Ti₃Ba₄O₁₀ (Fmm2, #42), Nb on the Ti site (NbTi), Wyckoff site 4a, (x, y, z) = (0, 0, 0.49), atomic chemical potentials minimizing the defect formation energy
functional: r²SCAN with HSE06 band edges
remark: further charges may be stable
formation energy (E_F = E_g/2): -1.38 eV

bismuth pyrotitanate (C2/m, #12), Sn on the Bi site (SnBi), under the most favorable growth conditions for the defect
functional: r²SCAN with HSE06 band edges
formation energy (E_F = E_g/2): 0.43 eV

kermesite (antimony oxysulfide), O-on-S antisite (OS), 2i site at (0.49, 0.21, 0.81), under the growth conditions most favorable for the defect
functional: r²SCAN+rVV10 with HSE06 band edges
remark: further charges may be stable
formation energy (E_F = E_g/2): 0.47 eV

Pb₂B₂O₅ (P1, #1), Ge on the B site (GeB), Wyckoff site 1a, (x, y, z) = (0.2, 0.35, 0.01), atomic chemical potentials minimizing the defect formation energy
functional: r²SCAN with HSE06 band edges
formation energy (E_F = E_g/2): 0.38 eV

BiYO₃ (R3c, #161), Fe on the Y site (FeY), under the most favorable growth conditions for the defect
functional: r²SCAN with HSE06 band edges
remark: further charges may be stable
formation energy (E_F = E_g/2): 0.64 eV

CsNaTiO3 (Cmcm), Ti on Na's site, in the growth that favours it most
functional: r²SCAN with HSE06 band edges
formation energy (E_F = E_g/2): -1.41 eV

K₂Zn(H₂P₂O₇)₂·2H₂O (P1̄, #2), Mn on the Zn site (MnZn), under the most favorable growth conditions for the defect
functional: r²SCAN with HSE06 band edges
formation energy (E_F = E_g/2): 0.18 eV

magnesium orthovanadate (R3̄m, #166), Mo on the vanadium site (Mo_V), under the most favorable growth conditions for the defect
functional: r²SCAN with HSE06 band edges
remark: further charges may be stable
formation energy (E_F = E_g/2): -0.21 eV

SrSn2Cl6·5H2O (C2/c), O on Cl's site, site 8f at 0.14 0.17 0.96, in equilibrium with the phases into which the crystal would decompose
functional: r²SCAN+rVV10 with HSE06 band edges
formation energy (E_F = E_g/2): 1.02 eV

Bi3Ga5O12 (Ia-3d), V on Ga's site, site 24d at 0.38 0 0.25, in the growth that favours it most
functional: r²SCAN with HSE06 band edges
remark: further charges may be stable
formation energy (E_F = E_g/2): 0.99 eV

Ta₃NaO₈ (Ibam, #72), W on the Ta site (WTa), 8j position, fractional coordinates 0.24, 0.26, 0, at the defect's most favourable allowed chemical potentials
functional: r²SCAN with HSE06 band edges
formation energy (E_F = E_g/2): -0.51 eV

4BS (tetrabasic lead sulfate), Mn on the Pb site (MnPb), Wyckoff position 4e (0.38, 0.06, 0.62), at the chemical potential limit most favorable to the defect
functional: r²SCAN with HSE06 band edges
remark: further charges may be stable
formation energy (E_F = E_g/2): 1.07 eV

Ba₂OTe (P4/nmm, #129), La on the Ba site (LaBa), Wyckoff site 2a, (x, y, z) = (0.75, 0.25, 0), atomic chemical potentials minimizing the defect formation energy
functional: r²SCAN+rVV10 with HSE06 band edges
remark: further charges may be stable
formation energy (E_F = E_g/2): -1.22 eV

Ti₃Pb₂O₈ (C2/m, #12), Al on the Ti site (AlTi), Wyckoff site 2a, (x, y, z) = (0, 0, 0), atomic chemical potentials minimizing the defect formation energy
functional: r²SCAN+rVV10 with HSE06 band edges
formation energy (E_F = E_g/2): 0.00 eV

silicon, interstitial O atom (Oᵢ), under the most favorable growth conditions for the defect
functional: r²SCAN with HSE06 band edges
remark: further charges may be stable
formation energy (E_F = E_g/2): 1.73 eV

MoNb₂O₈ (P1, #1), W on the Nb site (WNb), Wyckoff site 1a, (x, y, z) = (0, 0, 0), atomic chemical potentials minimizing the defect formation energy
functional: r²SCAN with HSE06 band edges
remark: further charges may be stable
formation energy (E_F = E_g/2): -0.62 eV

C₆H₄N₄O₃Zn (P2₁/c, #14), Cl on the O site (ClO), Wyckoff 4e, x = 0.29, y = 0.55, z = 0.7, equilibrated with the competing phases the compound would decompose into
functional: r²SCAN+rVV10 with HSE06 band edges
formation energy (E_F = E_g/2): 0.59 eV

pseudowollastonite-type barium germanate (C2/c, #15), Al on the Ge site (AlGe), Wyckoff position 4e (0, 0.83, 0.25), at the chemical potential limit most favorable to the defect
functional: r²SCAN with HSE06 band edges
formation energy (E_F = E_g/2): 0.82 eV

o-hafnium oxide (Pca2₁, #29), Mn on the Hf site (MnHf), under the most favorable growth conditions for the defect
functional: r²SCAN with HSE06 band edges
remark: further charges may be stable
formation energy (E_F = E_g/2): 0.55 eV

WZnN₂ (P6₃/mmc, #194), Nb on the W site (NbW), host decomposition products as atomic reservoirs
functional: r²SCAN with HSE06 band edges
formation energy (E_F = E_g/2): -0.09 eV

thortveitite-type zinc pyrophosphate, Cu on the Zn site (CuZn), under the most favorable growth conditions for the defect
functional: r²SCAN with HSE06 band edges
formation energy (E_F = E_g/2): 0.05 eV

Ta₆O₁₉Te₂ (P6₃/m, #176), Ta-on-Te antisite (TaTe), under the most favorable growth conditions for the defect
functional: r²SCAN+rVV10 with HSE06 band edges
remark: further charges may be stable
formation energy (E_F = E_g/2): 0.68 eV

Sr₃B₆O₁₁F₂ (P2₁, #4), S on the F site (SF), Wyckoff site 2a, (x, y, z) = (0.37, 0.92, 0.39), atomic chemical potentials minimizing the defect formation energy
functional: r²SCAN with HSE06 band edges
formation energy (E_F = E_g/2): 0.85 eV

KNaLaNbO5 (P4/nmm), K on Na's site, in the growth that favours it most
functional: r²SCAN with HSE06 band edges
remark: further charges may be stable
formation energy (E_F = E_g/2): 0.46 eV